According to r2SCAN, the recoil ejection of MoBr from the surface of (110)-oriented molybdenum with 7.2 × 10¹⁴ bromine atoms/cm² added to its bare surface (whole MoBr group kicked away from the surface along its normal, ligands shared with neighbours included, 10 Mo-Mo, 1 Mo-Br and 2 Br-Mo surface bonds, Mo 2.07 Å below the topmost atom, 0.84 nm² slab cell at 0 K) has an average Mo–Mo bond distance to the substrate before the kick of 2.90 Å, a length of the Mo-Br bond anchoring it to the surface prior to recoil of 2.84 Å, a mean bromine-molybdenum bond length to the surface before the kick of 2.65 Å, a d_Mo–Br (intragroup, before kick) of 2.84 Å, an initial net Bader charge of the group of -0.30 e and a Bader charge on the kicked Mo atom before the kick of 0.20 e.